crystal; case; theory; remark; result
SiO2(101) (α-cristobalite, 4.9 single silanols/nm²); "band of the Si-O stretch of OH bonded to Si (mixed with the motion of the slab's own bonds; bend of OH bonded to Si; the higher in wavenumber of 2 such; 2 modes per cell) at the reacting site before the step O-MoCl4* + BEt3 → O-MoEtCl3* + BEt2Cl (earlier: MoCl5 binds at O-H and loses Cl as HCl), lateral cell size 1.6 nm²"; r²SCAN+rVV10; not checked against measurements; IR intensity per cell with the field normal to the surface 280 km/mol
β-Si3N4(0001) functionalized with NH2 at 6.0/nm² and NH at 6.0/nm²; "band of the antisymmetric Si-N stretch of NH2 bonded to two Si (mixed with the bend of NH bonded to two Si; 2 modes per cell) at the reacting site after the step N-MoF5* + N2H4 → N-MoF4(NHNH2)* + HF (earlier: MoF6 binds at N-H and loses F as HF; one surface proton had also moved), lateral cell size 1.5 nm²"; r²SCAN+rVV10; "not checked against measurements; the product may have lower forms; less sure, as it couples to atoms that were held"; IR intensity per cell with the field normal to the surface 4.1 km/mol
amorphous HfO2 with 6.7 OH/nm²; "band of the rock of CH3 bonded to Si (mixed with the antisymmetric Si-C stretch of CH3 bonded to Si; bend of OH bonded to two Hf; the 2nd highest in wavenumber of 3 such; 2 modes per cell) at the reacting site after the step O-H* + SiMe3(NMe2) → O-SiMe3* + HNMe2, lateral cell size 1.2 nm²"; GGA-PBEsol; "not checked against measurements; one small patch, and a learned potential made the glass; the product may have lower forms; rough, from few k-points"; infrared band strength per cell, summed over the two in-plane axes 150 km/mol
clean Mo(110) surface; band of the C-H stretch of CH bonded to two C and Mo (one mode per cell) at the reacting site after the step RuCp2 → Ru(C5H5)* + C5H5*, lateral cell size 1.1 nm²; rev-vdW-DF2; "not checked against measurements; the product may have lower forms"; IR intensity per cell with the field normal to the surface 0.1 km/mol